Simulation summary

Compound; Symmetry; Method; Longest Sc–X distance (X = first-shell neighbor) [Å]
O4 Sc1 Ta1; #36; r²SCAN; 2.532